{"compound": "NaTl2Sc3F12", "space_group": "R-3m", "method": "DFT (r2SCAN)", "energy above hull (E_hull) [meV atom⁻¹]": 47, "E_coh per atom [eV atom⁻¹]": 5.13, "D_calc [g cm⁻³]": 4.21, "ΔHf (incl. SOC) [eV atom⁻¹]": -3.564}